Simulation summary

[r²SCAN+rVV10] Si(110) covered by a monolayer of hydrogen (one atom bound to each uppermost Si), reaction Si-H* + HfCl4 → Si-Cl* + HfHCl3, supercell area of 1.25 nm²: length of the new Si-Cl bond in the product = 2.09 Å